SiBrCH3* → CH3* + SiBr* on Si-terminated Mo5Si3(110) by rev-vdW-DF2 → r(C···Si) of the scissile bond in the transition structure 2.27 Å, magnitude of the TS imaginary frequency with the slab atoms held fixed 323 1/cm, net QTAIM charge on the adsorbate in the transition state -0.44 e, change in forward activation energy on including zero-point energy -0.06 eV
adsorbed SiH3CH3 splitting into adsorbed CH3 and SiH3 on tetragonal MoSi2(110) with Mo/Si termination by rev-vdW-DF2 → r(C···Si) of the scissile bond in the transition structure 2.30 Å, magnitude of the TS imaginary frequency with the slab atoms held fixed 170 1/cm, net QTAIM charge on the adsorbate in the transition state -0.52 e, change in forward activation energy on including zero-point energy 0.02 eV